Computed values

r2SCAN+D3(BJ) predicts that neutral interstitial O (Oᵢ) in Bi₂Sb₂Se₃Te₃ in Cm (30-atom simulation cell, with respect to the elemental phases) (remark: doubtful: it includes the strain energy of another functional's geometry) has an energy of formation of -0.66 eV.

TPSS gives neutral interstitial N (Nᵢ) in WIr₃O₈ in Immm (24-atom simulation cell, with respect to the elemental phases) (remark: doubtful: it includes the strain energy of another functional's geometry) an energy of formation of 3.40 eV.

rev-vdW-DF2 gives a neutral Se vacancy (site 3 of 3) in Sn2SSe3 in P-1 (24-atom cell, from the pure elements) (remark: doubtful: it includes the strain energy of another functional's geometry) an energy of formation of 0.98 eV.

optB88-vdW predicts that neutral antisite Al on the Ga sublattice (Al_Ga) in monoclinic GaAlO₃ (30-atom simulation cell, with respect to the elemental phases) (remark: doubtful: it includes the strain energy of another functional's geometry) has an energy of formation of -3.50 eV.

PET-MAD-S 1.6 (machine-learned potential) gives a neutral vacancy on the Cu sublattice (V_Cu) (3-fold site) in Cu₄SnP₁₀ in R3m (30-atom simulation cell, with respect to the elemental phases) an energy of formation of 1.10 eV.

DFT (PBEsol) predicts that a neutral Ba vacancy in 2H-BaCoO3 in P63/mmc (30-atom cell, from the pure elements) has an energy of formation of 7.84 eV.

SevenNet-0 (machine-learned potential) gives a neutral O vacancy (site 7 of 8) in ZrTi3O8 in Cm (36-atom cell, from the pure elements) an energy of formation of 4.65 eV.

DFT (PBEsol) gives a neutral V-on-Co antisite in VCoSi in F-43m (24-atom cell, from the pure elements) an energy of formation of 4.40 eV.